When La3Au2Zn in P4/mmm is calculated with r2SCAN meta-GGA, the bulk modulus is 62 GPa. When Sc2Nb3Ge3 in Amm2 is calculated with r2SCAN meta-GGA, the reflectance (450 nm) is 46 %, the reflectance (550 nm) is 52 %, the reflectance (633 nm) is 52 % and the reflectance (650 nm) is 52 %. We ran r2SCAN+rVV10 on Mn3Te2Se4 in P3m1 and found that its computed band gap with spin-orbit coupling is 0.00 eV. We ran r2SCAN+rVV10 on alpha-tin(II) sulfide in Pnma and found that its hole mass (along b) is 0.32 m_e, its hole mass (along c) is 0.35 m_e and its hole mass (along a) is 3.6 m_e. In the lab, it shows a hole mass of 0.2 m_e (orthorhombic, single crystal, in the basal plane, infrared free-carrier reflection) and a hole mass of 0.95 m_e (orthorhombic, density-of-states). When MoSb4O12 in I4/mmm is calculated with HSE06 hybrid DFT, the computed least direct gap is 2.63 eV. We ran r2SCAN meta-GGA on Mg4Au2In in R-3m and found that its interband ε2 (3 eV) is 5.1 and its interband ε2 (5 eV) is 2.9. We ran r2SCAN+rVV10 shifted to the HSE06 gap on KSrHgBi in F-43m and found that its direct absorption at 589 nm is 110 per μm and its efficiency of an ideal solar cell 0.5 μm thick by direct absorption is 29.7 %. We ran r2SCAN+rVV10 on MgTi4Te8 in R-3m and found that its magnetisation is 0.070 T and its spin polarisation at Fermi level is 74 %.